First-principles data

Lu2OS2 (space group P21/c, No. 14), under an applied pressure of 7.5 GPa; DFT (PBEsol) (remark: doubtful); electron effective mass 1.30 mₑ
Sr2Y2CuAgO8 (space group Amm2, No. 38); MACE-MPA-0 (machine-learned potential); E_f -2.18 eV atom⁻¹
Pd3Cu7 (space group C2/m, No. 12), +2.4% axial strain along [001] at fixed cross-section; r2SCAN meta-GGA; mean nearest-neighbour distance 2.565 angstrom; shortest Cu nearest-neighbour distance 2.549 angstrom; longest Cu–X distance (X = first-shell neighbor) 2.719 angstrom
gold trichloride (space group P21/c, No. 14); DFT-LDA; calculated min. direct gap 1.169 eV
PbCd2STe2 (space group Imm2), +1.5% biaxial strain in the (001) plane; DD-PBE0; calculated min. direct gap 1.829 eV
MoCoGe (space group Pnma, No. 62), under an applied pressure of 6 GPa; r2SCAN meta-GGA; mean atomic volume 12.9 Å³/atom
BAl3Sb2As2 (space group Cmm2); RPA@r2SCAN; E_f -0.20 eV atom⁻¹
MoCl6 (space group P-31m, No. 162), under an applied pressure of 2 GPa; HSE06+D3; electron effective mass 0.96 mₑ